crystal & symmetry & case & method & remark & highest-frequency Γ mode without LO–TO splitting [cm⁻¹] \\
\hline
KNO2 & Cm & - & DFT (PBEsol) & without LO-TO splitting & 1332 \\
Ag4AlLa2Zn & R-3m, rhombohedral & - & PET-OMAD-S (machine-learned potential) & without LO-TO splitting & 241 \\
Cd4S3Se3Zn2 & P-3m1, trigonal & - & MACE-MPA-0 (machine-learned potential) & without LO-TO splitting & 243 \\
BGeLiO4 & I-4, tetragonal & +2.4% biaxial strain parallel to (001) & SevenNet-0 (machine-learned potential) & without LO-TO splitting & 860 \\